(2×1)-reconstructed Ge(100) carrying one Cl on every dimer atom, etch step (*Ge)GeCl3 + Cl(g) → *Ge• + GeCl4(g) (Cl• breaking the last Ge-Ge back bond; once the site has reacted with 2 Cl2), 1.28 nm² cell; HSE06-D3(BJ)//r2SCAN+rVV10 with a ωB97M-V cluster correction (remark: r2SCAN+rVV10 missed its lab check on barriers; includes the strain of a crowded layer; semilocal DFT tends to lower or remove radicals' barriers); reaction barrier with respect to the adsorbed reactant: 0.51 eV
glassy Zn$_2$SiO$_4$, reaction Zn-O + H2O → Zn-OH + H-O of one molecule with one Zn-O bond, at one 1.9 Å bond picked as typical, with the attacked Zn bonded to 4 O, and the leaving O to 1 Si and 2 Zn at angles of 113° and 119° to the bond; r2SCAN on r2SCAN+rVV10 geometries (remark: barely checked against measurements; a learned potential made the glass; other bonds change too; probably about 0.2 eV too low, to judge by coupled cluster on molecules; the search is unsure in glasses with a metal; includes the molecule's move from another atom, where it may react more easily; the attacked bond doesn't fully break; a higher saddle may lie on the way); E$_{act}$ with respect to the molecule's most favorable state next to the bond: 1.25 eV
(110)-oriented silicon in which every top surface atom carries one H atom, etch step (*Si)(*SiH)2SiCl + HCl(g) → (*Si)(*SiH)SiCl2 + *SiH2 (HCl breaking the Si-Si chain bond), 1.25 nm² cell; RPBE//r2SCAN+rVV10 (remark: r2SCAN+rVV10 missed its lab check on barriers); reaction barrier measured from the adsorbed initial state: 2.24 eV; TS energy relative to isolated reactants: 2.25 eV; reverse activation barrier: 0.73 eV
glassy HfO$_2$, reaction Hf-O + NH3 → Hf-NH2 + H-O of one molecule with one Hf-O bond, at one 2.04 Å bond picked as typical, with the attacked Hf bonded to 6 O, and the leaving O to 3 Hf at angles of 103° and 140° to the bond; PBE0-D3(BJ) on r2SCAN+rVV10 geometries (remark: barely checked against measurements; a learned potential made the glass; other bonds change too; probably about 0.2 eV too low, to judge by coupled cluster on molecules; the search is unsure in glasses with a metal; includes the molecule's move from another atom, where it may react more easily; the attacked bond doesn't fully break); E$_{act}$ with respect to the molecule's most favorable state next to the bond: 2.50 eV